Computed values

At the r2SCAN+rVV10 level, an O atom (bonded to 3 W of the surface) of reacted MoOCl4 (split into Cl2Mo (on W), O (on W) and 2 × Cl (on W)) on bare W(110) surface (at a coverage of 0.88/nm²) (remark: other products may be lower) shows a shortest adsorbate–surface O–W distance of 2.03 Å, a longest O–W bond length to the surface of 2.09 Å and a vertical offset Δz from the highest non-H atom of the pre-adsorption surface of 1.2 Å.